Calculated properties

GGA-PBEsol predicts that GaHf (Pbcm) (structure relaxed with r2SCAN, axes chosen so that a > b > c) has a G/A (ballistic) across (111) of 0.305 ×10¹⁵ S/m².
ωB97M-V//r²SCAN+rVV10 predicts that SiH$_4$(ads) on diamond(111) with one C–H bond per topmost C atom (molecularly adsorbed at 1.14 per nm²) (remark: not checked against measurements) has an energy of adsorption, negative when adsorption is favorable of -0.21 eV.
HSE06 on r²SCAN geometries predicts that an In atom (with a share of the trapped electrons; neighbours O at 2.16, 2.17, 2.23 and 2.27 Å; nearest metal Ga at 2.75 Å; 1.75 Å from the defect) at an O vacancy (charge 0; the missing O was bonded to 2 In, 1 Ga and 1 Zn; nearest metals Ga at 1.6 Å, In at 1.7 Å, Zn at 2.1 Å, In at 2.5 Å and In at 3.5 Å) in amorphous oxide with a metal composition of In:Ga:Zn = 2:3:1 (remark: such values missed their lab check, which had only other elements; a learned potential made the glass) has a quadrupole coupling constant C_Q of ¹¹⁵In of 267 MHz and a quadrupolar asymmetry of 0.35.
HSE predicts that the Mg–O complex ($\mathrm{Mg_{Si}}$–$\mathrm{O_{i}}$) in beta-trisilicon tetranitride (ground-state configuration in each charge state) (remark: not checked against measurements) has a lowest diagonal component of the elastic dipole tensor in its principal axes, for charge state -2 and a Fermi level at the valence band edge (positive if it swells the crystal) of 7.0 eV, an elastic dipole P$_{mid}$ (intermediate eigenvalue, positive for outward expansion of the crystal), charge -2, E$_F$ = VBM of 20.6 eV and a maximum principal elastic dipole, charge -2, E$_F$ − E$_{VBM}$ = 0 (positive for expansion) of 27.2 eV.